{"compound": "dicobalt hexacarbonyl tert-butylacetylene adsorbed on Mo(110), with half a layer of O in threefold hollows (2×1)", "system": "coverage 0.55 per nm², reacted: 1 of its O on 2 Mo, 1 of its Co on 2 Mo, rearranged, and in the adsorbate 1 Co-C bond opened and 1 C-C and 1 Co-C bonds formed", "method": "rev-vdW-DF2", "remark": "not checked against measurements; other products may be lower", "adsorption energy with surface reaction, referenced to the gas-phase molecule (exothermic negative) [eV]": -1.45}
{"compound": "AlMe3 adsorbed on Si0.5Ge0.5(100)-(2×1), with one H on each dimer atom", "system": "coverage 0.82 per nm², reacted: split into AlC2H6 (on Ge) and CH3 (on Si), 1 Al-C bond opened", "method": "ωB97M-V//r2SCAN+rVV10", "remark": "not checked against measurements; one random arrangement of the alloy; counts from the monomer, though the vapour can be largely dimers; other products may be lower", "adsorption energy with surface reaction, referenced to the gas-phase molecule (exothermic negative) [eV]": -0.98}
{"compound": "BF₃ on amorphous SiO₂ with 4.1 OH/nm²", "system": "coverage 0.69 per nm², reacted: split into BF2 (on O) and F (on Si), 1 B-F bond opened", "method": "ωB97M-V//r2SCAN+rVV10", "remark": "the same calculation in r2SCAN+rVV10 missed its lab check; one small patch, and a learned potential made the glass; the surface is metastable, as it has a lower form; other products may be lower", "adsorption energy with surface reaction, referenced to the gas-phase molecule (exothermic negative) [eV]": -1.43}
{"compound": "CF adsorbed on bare α-Al2O3(0001)", "system": "coverage 0.73 per nm², reacted: split into C (on Al and O) and F (on Al), 1 C-F bond opened", "method": "ωB97M-V//r2SCAN+rVV10", "remark": "not checked against measurements; other products may be lower", "adsorption energy with surface reaction, referenced to the gas-phase molecule (exothermic negative) [eV]": -2.60}
{"compound": "B2H6 adsorbed on Ir(111), with a quarter layer of O in fcc hollows (2×2)", "system": "coverage 0.98 per nm², reacted: split into B2H4 (on Ir and O) and 2 × H (on Ir), 2 B-H bonds opened", "method": "r2SCAN+rVV10", "remark": "not checked against measurements; other products may be lower", "adsorption energy with surface reaction, referenced to the gas-phase molecule (exothermic negative) [eV]": -2.37}
{"compound": "AlMe2Cl adsorbed on bare anatase TiO2(001)", "system": "coverage 0.78 per nm², reacted: split into AlCH3Cl (on O and Ti) and CH3 (on Ti), 1 Al-C bond opened", "method": "HSE06-D3//r2SCAN+rVV10", "remark": "not checked against measurements; the real surface's reconstruction is left out; counts from the monomer, though the vapour can be largely dimers; other products may be lower", "adsorption energy with surface reaction, referenced to the gas-phase molecule (exothermic negative) [eV]": -4.41}
{"compound": "trisilylamine adsorbed on bare cubic TaN(100), distorted", "system": "coverage 0.65 per nm², reacted: split into SiH2 (on N and Ta), 3 × H (on Ta) and Si2NH4 (on N and Ta), 3 Si-H and 1 Si-N bonds opened", "method": "rev-vdW-DF2", "remark": "the same calculation in r2SCAN+rVV10 missed its lab check; the thin slab distorts; the surface is metastable, as it has a lower form; other products may be lower", "adsorption energy with surface reaction, referenced to the gas-phase molecule (exothermic negative) [eV]": -3.31}
{"compound": "BCl3 adsorbed on Ge(100)-(2×1), with one OH and one H on each dimer, and every OH on the same side of the row", "system": "coverage 0.78 per nm², reacted: split into BOHCl2 (with OH from the surface, unbound) and Cl (on Ge), 1 B-Cl bond opened", "method": "ωB97M-V//r2SCAN+rVV10", "remark": "not checked against measurements; other products may be lower", "adsorption energy with surface reaction, referenced to the gas-phase molecule (exothermic negative) [eV]": -1.88}
{"compound": "acetylacetone (enol) adsorbed on bare monoclinic ZrO2(-111)", "system": "coverage 0.75 per nm², reacted: split into C5H7O2 (on Zr) and H (on O), 1 O-H bond opened", "method": "HSE06-D3//r2SCAN+rVV10", "remark": "other products may be lower", "adsorption energy with surface reaction, referenced to the gas-phase molecule (exothermic negative) [eV]": -2.73}
{"compound": "SiH₂I₂ on a Si(100)-(2×1) slab whose dimer atoms each carry one Cl", "system": "coverage 0.85 per nm², reacted: split into SiH2ClI (with Cl from the surface, unbound) and I (on Si), 1 I-Si bond opened", "method": "ωB97M-V//r2SCAN+rVV10", "remark": "not checked against measurements; other products may be lower", "adsorption energy with surface reaction, referenced to the gas-phase molecule (exothermic negative) [eV]": -0.56}
{"compound": "TiCl₄ on the unhydroxylated clean wz-ZnO(101̄0) surface", "system": "coverage 0.75 per nm², reacted: split into TiCl3 (on O and Zn) and Cl (on Zn), 1 Ti-Cl bond opened", "method": "HSE06-D3//r2SCAN+rVV10", "remark": "not checked against measurements; other products may be lower", "adsorption energy with surface reaction, referenced to the gas-phase molecule (exothermic negative) [eV]": -3.68}
{"compound": "AlMe2Cl adsorbed on the bare RuO₂(110) surface", "system": "coverage 0.85 per nm², reacted: split into AlCH3Cl (on O and Ru) and CH3 (on O), 1 Al-C bond opened", "method": "r2SCAN+rVV10", "remark": "this method missed its lab check; the slab's magnetism is unchecked; the slab's magnetism is probably much exaggerated; counts from the monomer, though the vapour can be largely dimers; other products may be lower", "adsorption energy with surface reaction, referenced to the gas-phase molecule (exothermic negative) [eV]": -4.22}
{"compound": "2,2,6,6-tetramethyl-3,5-heptanedione (enol) adsorbed on hydroxylated monoclinic HfO2(-111), with 2.3 terminal OH and 2.3 bridging OH per nm²", "system": "coverage 0.57 per nm², reacted: split into C11H19O2 (on Hf) and H (on O), 1 O-H bond opened", "method": "r2SCAN+rVV10", "remark": "not checked against measurements; other products may be lower", "adsorption energy with surface reaction, referenced to the gas-phase molecule (exothermic negative) [eV]": -2.08}
{"compound": "SiMe3Cl adsorbed on GaN(0001), with OH on three in four of the top Ga atoms and H2O on the rest", "system": "coverage 0.95 per nm², reacted: split into SiC3H10O (with OH from the surface, unbound) and Cl (on Ga), 1 Si-Cl bond opened", "method": "ωB97M-V//r2SCAN+rVV10", "remark": "not checked against measurements; the slab has an unscreened polarization field; the surface is metastable, as it has a lower form; other products may be lower", "adsorption energy with surface reaction, referenced to the gas-phase molecule (exothermic negative) [eV]": -1.29}
{"compound": "SiMe3(NHSiMe3) adsorbed on bare NiSi(010), in the setting Pnma, whose b is the shortest axis", "system": "coverage 0.44 per nm², reacted: split into SiC3H9 (on Si) and SiC3H10N (on Si), 1 Si-N bond opened", "method": "rev-vdW-DF2", "remark": "not checked against measurements; the thin slab distorts; the surface is metastable, as it has a lower form; other products may be lower", "adsorption energy with surface reaction, referenced to the gas-phase molecule (exothermic negative) [eV]": -1.80}
{"compound": "Cl₂ adsorbed on the clean Ta(110) surface", "system": "coverage 0.81 per nm², reacted: split into 2 × Cl (on Ta), 1 Cl-Cl bond opened", "method": "RPBE", "remark": "the same calculation in r2SCAN+rVV10 missed its lab check", "adsorption energy with surface reaction, referenced to the gas-phase molecule (exothermic negative) [eV]": -5.88}
{"compound": "AlEt3 adsorbed on bare Co(0001)", "system": "coverage 1.19 per nm², reacted: split into AlC4H10 (on Co) and C2H5 (on Co), 1 Al-C bond opened", "method": "r2SCAN+rVV10", "remark": "this method missed its lab check; counts from the monomer, though the vapour can be largely dimers; other products may be lower", "adsorption energy with surface reaction, referenced to the gas-phase molecule (exothermic negative) [eV]": -2.30}
{"compound": "hexafluoroacetylacetone (enol) adsorbed on bare AlN(10-10)", "system": "coverage 1.08 per nm², reacted: split into C5H2O2F5 (on Al and N) and F (on Al), 1 O-H and 1 C-F bonds opened and 1 O-H bond formed", "method": "rev-vdW-DF2//r2SCAN+rVV10", "remark": "not checked against measurements; other products may be lower", "adsorption energy with surface reaction, referenced to the gas-phase molecule (exothermic negative) [eV]": -5.05}
{"compound": "CF2 adsorbed on amorphous Si2N2O with 1.7 NH2, 3.4 OH and 3.4 NH per nm²", "system": "coverage 0.85 per nm², reacted: its C on 1 N and 1 Si, inserted into a surface bond, and in the surface 1 Si-N bond opened", "method": "r2SCAN+rVV10", "remark": "not checked against measurements; one small patch, and a learned potential made the glass; the surface is metastable, as it has a lower form; other products may be lower", "adsorption energy with surface reaction, referenced to the gas-phase molecule (exothermic negative) [eV]": -2.48}
{"compound": "N₂O on clean InP(110)", "system": "coverage 0.68 per nm², reacted: split into N2 (unbound) and O (on P), 1 N-O bond opened", "method": "rev-vdW-DF2//r2SCAN+rVV10", "remark": "the same calculation in r2SCAN+rVV10 missed its lab check; other products may be lower", "adsorption energy with surface reaction, referenced to the gas-phase molecule (exothermic negative) [eV]": -2.27}
{"compound": "AlMe3 adsorbed on TiN(111), with a full layer of O in the places of the next N", "system": "coverage 1.08 per nm², reacted: split into AlC2H6 (on O) and CH3 (on Ti), 1 Al-C bond opened", "method": "rev-vdW-DF2", "remark": "not checked against measurements; an idealized termination; counts from the monomer, though the vapour can be largely dimers; other products may be lower", "adsorption energy with surface reaction, referenced to the gas-phase molecule (exothermic negative) [eV]": -1.40}
{"compound": "AlMe3 adsorbed on bare CoSi2(111), ending in a Si-Co-Si trilayer", "system": "coverage 0.91 per nm², reacted: split into AlCH3 (on Co and Si) and 2 × CH3 (on Si), 2 Al-C bonds opened", "method": "r2SCAN+rVV10", "remark": "not checked against measurements; counts from the monomer, though the vapour can be largely dimers; other products may be lower", "adsorption energy with surface reaction, referenced to the gas-phase molecule (exothermic negative) [eV]": -3.44}
{"compound": "H₂S/β-Ga₂O₃(010) adsorption system, bare surface", "system": "coverage 0.73 per nm², reacted: split into SH (on Ga) and H (on O), 1 S-H bond opened", "method": "r2SCAN+rVV10", "remark": "not checked against measurements; the surface is metastable, as it has a lower form; other products may be lower", "adsorption energy with surface reaction, referenced to the gas-phase molecule (exothermic negative) [eV]": -2.76}
{"compound": "XeF₂ on H-covered Ru(0001) (θ_H = 1 ML, fcc hollows)", "system": "coverage 0.99 per nm², reacted: split into Xe (unbound), F (on Ru) and HF (with H from the surface, unbound), 2 Xe-F bonds opened", "method": "vdW-DF2", "remark": "not checked against measurements; other products may be lower", "adsorption energy with surface reaction, referenced to the gas-phase molecule (exothermic negative) [eV]": -4.15}
{"compound": "HF on clean ZrN(100)", "system": "coverage 0.73 per nm², reacted: split into F (on Zr) and H (on Zr), 1 F-H bond opened", "method": "vdW-DF2", "remark": "the same calculation in r2SCAN+rVV10 missed its lab check", "adsorption energy with surface reaction, referenced to the gas-phase molecule (exothermic negative) [eV]": -2.97}
{"compound": "SiBr₄ on clean NiAl(110)", "system": "coverage 1.08 per nm², reacted: split into SiBr3 (on Al and Ni) and Br (on Al and Ni), 1 Br-Si bond opened", "method": "rev-vdW-DF2", "remark": "the same calculation in r2SCAN+rVV10 missed its lab check; other products may be lower", "adsorption energy with surface reaction, referenced to the gas-phase molecule (exothermic negative) [eV]": -1.98}
{"compound": "HCl adsorbed on bare Nb(110)", "system": "coverage 0.81 per nm², reacted: split into Cl (on Nb) and H (on Nb), 1 Cl-H bond opened", "method": "rev-vdW-DF2", "remark": "the same calculation in r2SCAN+rVV10 missed its lab check; other products may be lower", "adsorption energy with surface reaction, referenced to the gas-phase molecule (exothermic negative) [eV]": -3.47}
{"compound": "AlMe3 adsorbed on bare tetragonal SrTiO3(001), TiO2-ended", "system": "coverage 0.83 per nm², reacted: split into AlCH3 (on O and Sr) and 2 × CH3 (on Ti), 2 Al-C bonds opened", "method": "r2SCAN+rVV10", "remark": "not checked against measurements; the real surface's reconstruction is left out; counts from the monomer, though the vapour can be largely dimers; other products may be lower", "adsorption energy with surface reaction, referenced to the gas-phase molecule (exothermic negative) [eV]": -3.32}
{"compound": "COS adsorbed on the clean Cu(111) surface", "system": "coverage 1.14 per nm², reacted: split into CO (on Cu) and S (on Cu), 1 S-C bond opened", "method": "vdW-DF2", "remark": "the same calculation in r2SCAN+rVV10 missed its lab check; other products may be lower", "adsorption energy with surface reaction, referenced to the gas-phase molecule (exothermic negative) [eV]": -0.96}
{"compound": "AlMe2Cl adsorbed on the bare Cu₂O(111) surface", "system": "coverage 0.81 per nm², reacted: split into AlCH3Cl (on Cu and O) and CH3O (with O from the surface, unbound), 1 Al-C bond opened", "method": "r2SCAN+rVV10", "remark": "not checked against measurements; counts from the monomer, though the vapour can be largely dimers; the surface is metastable, as it has a lower form; other products may be lower", "adsorption energy with surface reaction, referenced to the gas-phase molecule (exothermic negative) [eV]": -3.92}
{"compound": "Hf(NMe2)4 adsorbed on W(110), with half a layer of O in threefold hollows (2×1)", "system": "coverage 0.88 per nm², reacted: split into HfC6H18N3 (on O and W) and C2H6N (on W), 1 Hf-N bond opened", "method": "rev-vdW-DF2", "remark": "not checked against measurements; other products may be lower", "adsorption energy with surface reaction, referenced to the gas-phase molecule (exothermic negative) [eV]": -2.72}
{"compound": "ZnEt2 adsorbed on bare β-Si3N4(0001)", "system": "coverage 0.67 per nm², reacted: split into ZnC2H5 (on N and Si) and C2H5 (on Si), 1 Zn-C bond opened", "method": "r2SCAN+rVV10", "remark": "not checked against measurements; the surface is metastable, as it has a lower form; other products may be lower", "adsorption energy with surface reaction, referenced to the gas-phase molecule (exothermic negative) [eV]": -4.42}